First-principles data

- AgBiSe2O8 (I-4): DFT (r2SCAN) electron Frohlich coupling 2.98, electron polaron binding 118 meV, electron polaron mass 1.2 m_e, hole Frohlich coupling 6.71, mean longitudinal polar phonon 38 meV
- barium calcium magnesium antimonide BaCaMgSb2 (Cmc2_1), 600 K: r2SCAN+rVV10 lattice thermal conductivity 1.1 W/(m K), isotopically pure lattice thermal conductivity 1.1 W/(m K), lattice thermal conductivity in 100 nm grains 0.87 W/(m K), lattice thermal diffusivity 0.86 mm²/s, isochoric heat capacity 1.24 MJ/(m³ K), heat capacity weighted anharmonic linewidth percent of frequency 3.3
- ScMo2O7F (P2/c), at 300 K: DFT (r2SCAN) lattice thermal conductivity 5.1 W/(m K), isotopically pure lattice thermal conductivity 5.2 W/(m K), lattice thermal conductivity in 100 nm grains 4.0 W/(m K), lattice thermal diffusivity 2.2 mm²/s, isochoric heat capacity 2.34 MJ/(m³ K), heat capacity weighted anharmonic linewidth percent of frequency 2.1
- neodymium thulium sulfide NdTm3S6 (P2_1/m), 300 K: DFT (r2SCAN) median free path (heat carriers) 39 nm, median speed (heat carriers) 2.2 km/s, median lifetime (heat carriers) 18 ps
- CsIOF4 (Pnma): DFT (r2SCAN) rms displacement along one axis at 298 K (Cs) 0.182 Å, rms displacement along one axis at 298 K (I) 0.168 Å, rms displacement along one axis at 298 K (O) 0.204 Å, rms displacement along one axis at 298 K (F) 0.226 Å
- zinc titanium oxide ZnTiO3 (Cmc2_1): DFT (r2SCAN) hole Frohlich coupling 3.91, hole polaron binding 274 meV, mean longitudinal polar phonon 66 meV
- tantalum nitride Ta4N5 (I4/m): DFT (r2SCAN) electron phonon coupling lambda 1.47, three lowest branches share of lambda 64 %, superconducting temperature 11 K, superconducting temperature anisotropic 12 K, superconducting temperature by McMillan's formula 11 K, superconducting temperature by Allen and Dynes formula 13 K
- X2-Lu2SiO5, mobile electrons: HSE06 + SOC Seebeck coefficient at 900 K (doping 1e+18 per cm³) -537 μV/K, Seebeck coefficient at 900 K (doping 1e+19 per cm³) -340 μV/K, Seebeck coefficient at 900 K (doping 1e+20 per cm³) -158 μV/K